Simulation summary

formula & space group & case & functional & remark & result \\
\hline
TiAl7 & C2/m & neutral Al vacancy (V_Al) (site 4 of 4), supercell of 32 atoms & SCAN+rVV10 & - & N(E) within ~0.4 eV of EF 0.494 states/eV per atom \\
Ti2Ag & I4/mmm & Au substitutional on Ti (Au_Ti), 1 of 18 replaced & HSE & - & N(E) within ~0.4 eV of EF 0.477 states/eV per atom \\
MnFe4PdNi4 & P4mm & Pt substitutional on Fe (Pt_Fe) (site 2 of 4), 25% Pt doping & GGA-PBEsol & - & N(E) within ~0.4 eV of EF 1.090 states/eV per atom; spin polarization ratio near the Fermi energy -30.94 %; largest on-site spin moment 3.326 Bohr magnetons \\
Ag2AlTe3 & Cc & Sb substituting for Te (site 3 of 3), 1 in 18 & GGA-PBEsol & doubtful: the cells may differ in a second way, such as a distortion that only some of them made, so their differences needn't come from the stated change & N(E) within ~0.4 eV of EF 0.296 states/eV per atom \\
Sc2Pd5Al & Pbam & La substitutional on Sc (La_Sc), 1 of 8 replaced & r²SCAN & - & N(E) within ~0.4 eV of EF 0.482 states/eV per atom \\
Ta2Si & I4/mcm & Be substituting for Si, 12.5% Be & MVS & - & N(E) within ~0.4 eV of EF 0.476 states/eV per atom \\
TiMnCu4Ga2 & P4/mmm & - & GGA-PBEsol & - & N(E) within ~0.4 eV of EF 0.386 states/eV per atom; spin polarization ratio near the Fermi energy 6.30 %; largest on-site spin moment 3.505 Bohr magnetons \\
La2NTe & Cccm & neutral N interstitial, 32-atom cell & optPBE-vdW & - & N(E) within ~0.4 eV of EF 0.428 states/eV per atom \\
La2Pt5Zn5 & Pmmm & neutral La vacancy (V_La) (next to 6 Pt and 12 Zn), supercell of 24 atoms & r²SCAN+SOC & - & N(E) within ~0.4 eV of EF 0.407 states/eV per atom \\
Ti3SiN2 & P63/mmc & neutral Ti vacancy (3-fold site), 48-atom cell & HSE & - & N(E) within ~0.4 eV of EF 0.285 states/eV per atom \\
Ru2Cl5I & Amm2 & neutral Xe at an interstitial site (Xe_i), supercell of 32 atoms & optB86b-vdW & - & N(E) within ~0.4 eV of EF 0.626 states/eV per atom \\
HfZr3CN3 & P4mm & - & HSE12 & - & N(E) within ~0.4 eV of EF 0.234 states/eV per atom \\
Ge2MnSe4 & R-3m & - & r²SCAN & - & N(E) within ~0.4 eV of EF 0.340 states/eV per atom; spin polarization ratio near the Fermi energy 42.48 %; largest on-site spin moment 3.939 Bohr magnetons \\
TiCu2Al & Fm-3m & - & WC & - & N(E) within ~0.4 eV of EF 0.475 states/eV per atom \\
SrV3O8 & C2/m & - & DFT-LDA & - & N(E) within ~0.4 eV of EF 0.328 states/eV per atom; spin polarization ratio near the Fermi energy 77.47 %; largest on-site spin moment 0.773 Bohr magnetons \\
Hf4CN3 & P4/mmm & neutral C vacancy, 32-atom cell & r²SCAN+rVV10 & - & N(E) within ~0.4 eV of EF 0.272 states/eV per atom \\